[DFT-PBEsol] HfZrO4 (Pmn21), +1.5% uniaxial strain along [100]: energy relative to the unstrained cell = 1.831 meV/atom, uniaxial stress, positive in tension = 3.932 GPa